Calculated properties

1. clean (0001) face of Al$_{2}$O$_{3}$ in the alpha phase, surface Al atom (bonded to 3 O, and to F of the adsorbate; 0.5 Å above the adsorbate-free surface's top heavy atom) beside the adsorbed product of the step WF5* → WF4* + F* (earlier: WF6 dissociates at its bond to F), areal coverage of 0.73 per square nanometer: r²SCAN+rVV10 (remark: the product may have lower forms) shortest Al-O bond distance 1.77 angstrom, max. Al-O bond distance 1.78 angstrom, distance from surface Al to the bonded F atom of the adsorbate 1.66 angstrom